{"formula": "Hf2CN", "sg": "#123", "xc": "rSCAN", "electronic density of states near the Fermi level (within about 0.4 eV) [states/eV per atom]": 0.198}
{"formula": "NiRhAl2", "sg": "#123", "xc": "GGA-PBEsol", "B0 [GPa]": 191}